Simulation summary

Task: estimate the HSE06 result for LiRuF6 (space group #149) ((0001) plane strained biaxially by -1.2%).
Answer: strain normal to the (0001) plane 0.505 %

Task: estimate the r2SCAN result for wurtzite aluminium phosphide (space group #186) ((0001) plane strained biaxially by -1%).
Answer: strain normal to the (0001) plane 0.477 %

Q: What does r2SCAN give for ordered Mg0.5Zn0.5Se0.5Te0.5 (space group #160) ((0001) plane strained biaxially by -1.6%)?
A: The strain normal to the (0001) plane is 1.086 %.

Task: estimate the HSE06 result for Sc3In2Al2N7 (space group #166) ((0001) plane strained biaxially by -2%).
Answer: strain normal to the (0001) plane 0.802 %